DFT results

We ran r2SCAN on a (100)-oriented surface of tetragonal AuCu2SiS4 (space group I-42m) (film 13.4 angstroms in thickness) and found that its mean nearest-neighbor separation is 2.189 Å, its geometric slab thickness excluding atomic radii is 13.56 Å and its separation of the closest pair of atoms is 2.073 Å.
We ran HSE06 on a (100)-oriented surface of orthorhombic ScZr2In3 (space group Cmmm) (film 8.8 angstroms in thickness) and found that its average DOS within approximately ±0.2 eV of the Fermi level is 0.660 states/eV per atom.